Computed values

NH/TiN(111) (1 ML, adsorbed at the next-layer N sites), tricarbonyl(trimethylenemethane)ruthenium adsorbed, 0.93 nm² cell by transition-state theory on r2SCAN+rVV10 (remark: not checked against measurements) -> log10 of the rate constant of molecular desorption in s⁻¹ (150 °C) 12.1
bare Cu(100) slab, reaction Ru(tmm)(CO)3 → C7H5O3Ru* + H* (by C-H scission; Ru(tmm)(CO)3 = tricarbonyl(trimethylenemethane)ruthenium), 1.01 nm² cell, gas at 10 Pa by transition-state theory on r2SCAN+rVV10 (remark: this method missed its lab check on sticking probabilities; assumes that the H is carried off; the adsorbed molecule has a nearly broken bond) -> log10 of the net rate per site in s⁻¹, ignoring competing reactions (150 °C) -5.7, log10 of the net rate per site in s⁻¹, ignoring competing reactions (250 °C) -2.2, log10 of the net rate per site in s⁻¹, ignoring competing reactions (350 °C) 0.2, log10 of the net rate per site in s⁻¹, ignoring competing reactions (450 °C) 1.9
amorphous HfO$_2$ with 6.7 OH per 100 Å² of surface, tetrakis(dimethylamido)hafnium adsorbed on a full inhibitor layer of p-toluidine (bound by toluidine + OH* → C7H8N* + H2O; 4.2 per nm²), less one molecule per cell,, 1.19 nm² cell, gas at 10 Pa by transition-state theory on ωB97M-V//r2SCAN+rVV10 (remark: not checked against measurements; one patch of a glass that a learned potential made; with estimated vibrations) -> log10 of the equilibrium fractional coverage by the intact molecule, ignoring reactions (250 °C) -5.3
bare W(110) slab, Mo(C6H6)2 adsorbed on a full inhibitor layer of aniline (bound by aniline → C6H6N* + ½ H2; 2.7 per nm²), less one molecule per cell,, 1.48 nm² cell by r2SCAN+rVV10 -> shortest distance from the molecule's C to the surface's W 2.41 Å, shortest distance from the molecule's H to the surface's W 1.96 Å, height of the precursor's Mo above the undisturbed layer's top heavy atom 1.9 Å, net Bader charge of the adsorbed molecule -0.69 e
amorphous SiO$_2$ with 4.1 OH per 100 Å² of surface, reaction O-H* + RuCpEt(CO)2 → O-Ru(C5H5)(CO)2* + C2H6 (RuCpEt(CO)2 = dicarbonyl(cyclopentadienyl)(ethyl)ruthenium) at a full inhibitor layer of acetic acid (bound by AcOH + OH* → C2H3O2* + H2O; 3.4 per nm²), 1.45 nm² cell, gas at 10 Pa by transition-state theory on r2SCAN+rVV10 (remark: not checked against measurements; a higher saddle may lie on the way; a spectator ligand has slipped on or left its metal; an unconfirmed saddle; one patch of a glass that a learned potential made; the separated products may be too high; the slab has a lower form; with estimated vibrations) -> log10 of the net rate per site in s⁻¹, ignoring competing reactions (150 °C) -31.1, log10 of the net rate per site in s⁻¹, ignoring competing reactions (250 °C) -25.4, log10 of the net rate per site in s⁻¹, ignoring competing reactions (350 °C) -21.5
bare Ru(0001) slab, tricarbonyl(trimethylenemethane)ruthenium adsorbed on a full inhibitor layer of butanoic acid (bound by nPrCOOH → C4H7O2* + ½ H2; 6.3 per nm²), less one molecule per cell,, 1.57 nm² cell by optB88-vdW//r2SCAN+rVV10 (remark: not checked against measurements) -> molecular adsorption energy (negative if bound) -0.47 eV
amorphous Al$_2$O$_3$ with 7.2 OH per 100 Å² of surface, reaction [C6H5N]H* + InCp → [C6H5N]In* + CpH (InCp = (cyclopentadienyl)indium) at a full inhibitor layer of aniline (bound by aniline + OH* → C6H6N* + H2O; 4.5 per nm²), less one molecule per cell,, 1.11 nm² cell, gas at 10 Pa by transition-state theory on rev-vdW-DF2//r2SCAN+rVV10 (remark: not checked against measurements; one patch of a glass that a learned potential made; the slab has a lower form; with estimated vibrations) -> log10 of the rate constant of the reaction from the adsorbed state in s⁻¹ (250 °C) 0.0